DFT results

HSE06 hybrid DFT gives the v_{O}-v_{Zr} complex in baddeleyite (ZrO2) (charge -1, spin 1/2, on the O site with 3 Zr at a mean 2.09 Å, about C1 symmetry, nucleus: Zr with 7 O at 2.02 to 2.29 Å, 2.15 Å from the atom with the most spin) (remark: this charge is never the stable one; the isotropic part is numerically unsure by about 3 MHz; the isotropic part lacks core polarization) an isotropic hyperfine parameter a for zirconium-91 of 12.9 MHz.

HSE06 hybrid DFT gives the F_{O}-v_{O} complex in hafnium zirconium oxide HfZrO4 (space group Pc) (polar orthorhombic phase, Hf and Zr in alternate (001) planes, charge 0, spin 1/2, on the O site with 2 Hf and 1 Zr at a mean 2.11 Å and the O site with 2 Hf and 2 Zr at a mean 2.19 Å, about C1 symmetry, nucleus: Zr with 6 O at 2.07 to 2.25 Å, with the most spin) (remark: hardly checked against measurements for such a metal; much of the isotropic part may be the PAW potential's error; the isotropic part is numerically unsure by about 3 MHz; the orbital term is left out, and may be large; the isotropic part lacks core polarization) an isotropic hyperfine parameter a for zirconium-91 of 28.4 MHz.